Within r²SCAN with HSE06 band edges, chromium replacing lithium in As1 In1 Li4 O6 (C2, #5) (Wyck. 2a, frac. coords. 0 0.67 0) is found to have a transition level above valence band (+4/+3) of 0.73 eV, a transition level below conduction band (+4/+3) of 4.17 eV, a transition level above valence band (+3/+2) of 1.15 eV, a transition level below conduction band (+3/+2) of 3.75 eV, a transition level above valence band (+2/+1) of 3.31 eV and a transition level below conduction band (+2/+1) of 1.58 eV.

Silicon replacing vanadium in epsilon-Ag₂V₄O₁₁ (Wyckoff site 4i, x = 0.37, y = 0, z = 0.58) was studied in HSE06, where its transition level above valence band (+2/+1) equals 0.20 eV, its transition level below conduction band (+2/+1) equals 1.69 eV, its transition level above valence band (+1/-1) equals 1.00 eV and its transition level below conduction band (+1/-1) equals 0.89 eV.

Within DD-RSH-CAM, interstitial H in Bi10Mo3O24 (C2) is found to have a transition level above valence band (+1/0) of 3.27 eV, a transition level below conduction band (+1/0) of 1.31 eV, a transition level above valence band (0/-1) of 4.18 eV and a transition level below conduction band (0/-1) of 0.40 eV.

Within DD-RSH-CAM, germanium replacing dysprosium in Dy2 O3 (Ia-3, #206) (Wyck. 8a, frac. coords. 0 0 0) (remark: 4f levels left out) is found to have a transition level above valence band (+1/-1) of 4.43 eV and a transition level below conduction band (+1/-1) of 2.48 eV.

Within r²SCAN with HSE06 band edges, zirconium replacing lanthanum in Ba1 La2 O5 Pt1 (P4/mbm, #127) (remark: further charges may be stable) is found to have a transition level above valence band (+1/-1) of 2.74 eV, a transition level below conduction band (+1/-1) of 0.93 eV, a transition level above valence band (-1/-3) of 2.87 eV and a transition level below conduction band (-1/-3) of 0.80 eV.

Within r²SCAN with HSE06 band edges, a bismuth monovacancy in Ag1 Bi1 Cl2 S1 (Cmcm, #63) is found to have a transition level above valence band (-2/-3) of 0.51 eV and a transition level below conduction band (-2/-3) of 1.45 eV.

Within r²SCAN with HSE06 band edges, Ge on P's site in NaP (P212121) (site 4a at 0.15 0.18 0.12) is found to have a transition level above valence band (+1/0) of 0.09 eV, a transition level below conduction band (+1/0) of 1.46 eV, a transition level above valence band (0/-1) of 0.65 eV and a transition level below conduction band (0/-1) of 0.90 eV.

Interstitial O in SrSeO3 (P21/c) was studied in DD-RSH-CAM (remark: further charges may be stable), where its transition level above valence band (0/-2) equals 4.89 eV and its transition level below conduction band (0/-2) equals 2.72 eV.

Te on Sb's site in orthorhombic Sb2Se3 (Pnma) (site 4c at 0.03 0.25 0.17) was studied in HSE06, where its transition level above valence band (+1/-1) equals 0.88 eV and its transition level below conduction band (+1/-1) equals 0.57 eV.

An oxygen monovacancy adjacent to an yttrium monovacancy in cubic Y₂O₃ (Ia-3, #206) was studied in r2SCAN, where its transition level above valence band (-1/-2) equals 3.57 eV and its transition level above valence band (-2/-3) equals 4.68 eV.

Within HSE06, chlorine replacing oxygen in ordered Sr₀.₇₅Ca₀.₂₅O (Cmmm, #65) (4h position, fractional coordinates 0.26, 0, 0.5) is found to have a transition level above valence band (+1/0) of 4.79 eV and a transition level below conduction band (+1/0) of 0.02 eV.

A palladium antisite on the calcium site in Ca1 O7 P2 Pd1 (Imma, #74) was studied in r²SCAN with HSE06 band edges (remark: further charges may be stable), where its transition level above valence band (0/-1) equals 1.46 eV and its transition level below conduction band (0/-1) equals 0.91 eV.

A zinc antisite on the gallium site in Ag1 Ga1 O4 Zn2 (I-42m, #121) was studied in DD-RSH-CAM (remark: further charges may be stable), where its transition level above valence band (0/-1) equals 1.22 eV and its transition level below conduction band (0/-1) equals 1.50 eV.

Within DD-RSH-CAM, In on Nb's site in B-Nb2O5 (C2/c) (remark: further charges may be stable) is found to have a transition level above valence band (0/-1) of 1.24 eV, a transition level below conduction band (0/-1) of 3.66 eV, a transition level above valence band (-1/-2) of 2.20 eV and a transition level below conduction band (-1/-2) of 2.71 eV.

Carbon replacing boron adjacent to sulfur replacing nitrogen in cubic BN was studied in r2SCAN (remark: C_B–S_N can rearrange into a lower defect), where its transition level above valence band (+2/+1) equals 3.35 eV.

A gallium monovacancy in Cu2 Ga2 S1 Te3 (C2, #5) was studied in r²SCAN+rVV10 with HSE06 band edges (remark: further charges may be stable), where its transition level above valence band (0/-1) equals 0.04 eV, its transition level below conduction band (0/-1) equals 1.44 eV, its transition level above valence band (-1/-2) equals 0.36 eV, its transition level below conduction band (-1/-2) equals 1.12 eV, its transition level above valence band (-2/-3) equals 0.67 eV and its transition level below conduction band (-2/-3) equals 0.81 eV.